compound	symmetry	system	method	remark	result
KCuHfTe₂S	Cmcm, no. 63	neutral vacant Cu site (VCu)	r2SCAN+rVV10	-	change in net magnetic moment per vacancy 0.00 μ_B
Mg₃Ga₆As₈	P-42m, no. 111	-	r²SCAN	-	calculated band-gap energy 0.44 eV
LiCu₂AsS₄	I-4, no. 82	(1 0 2) slab	r²SCAN	may be polar	E_surf 0.44 J/m^2
In₇Re(BO₃)₈	P-1, no. 2	-	HSE	-	calculated band-gap energy 1.08 eV
AlNbO₃	P2₁, no. 4	-	HSE	-	calculated minimum direct band gap 2.66 eV; calculated electronic band gap Eg with SOC included 2.39 eV
NaTh₂Ga₂Ge₂N₂	P-3m1, no. 164	-	r2SCAN+rVV10	-	ρ 7.04 g/cm3; formation energy ΔEcp relative to the most competing phases 9 meV per atom; energy of cohesion 5.14 eV per atom; DOS at EF 0.25 per eV per atom
Cu₂CdSnTe₂S₂	Fmm2, no. 42	-	HSE	-	calculated band-gap energy 0.56 eV
Mn₁₁CrSe₁₂	C2/m, no. 12	-	HSE	-	heat of formation -1.02 eV per atom
Mg₂Be₆Te₃Se₅	P1, no. 1	-	HSE06 with spin-orbit coupling where it matters, at 300 K	-	hole density-of-states effective mass (HSE06) 0.52 mₑ
Mn₂Ti₂F₁₅	C2, no. 5	-	r2SCAN+U+rVV10	-	G 28 GPa; Young's modulus 65 GPa
Ni₂GaSi₃	R-3m, no. 166	-	r²SCAN	-	ρ 5.65 g/cm3; formation energy ΔEcp relative to the most competing phases -16 meV per atom; energy of cohesion 4.73 eV per atom; DOS at EF 0.17 per eV per atom
In2Ga3AlAs6	P1	-	r2SCAN+rVV10	-	ρ 5.22 g/cm3; formation energy ΔEcp relative to the most competing phases 14 meV per atom; energy of cohesion 3.47 eV per atom